First-principles data

triclinic C15H18ClNO2 (space group P-1)
functional: r2SCAN+rVV10
electron mass (at 2° from a): 2.2 m_e
electron mass (at 3° from b): 15 m_e